First-principles data

(001)-oriented hydroxylated monoclinic HfO₂ with 7.6 bridging OH per nm², recoil ejection of O from the surface, O sitting 2.22 Å below the top atom, 3-fold coordinated to substrate Hf, kicked straight out along the normal, lateral cell area 1.06 nm², 0 K by r²SCAN+rVV10 on r²SCAN geometries (remark: not checked against measurements) → E_removal (neutral O to infinite separation, unrelaxed) 10.01 eV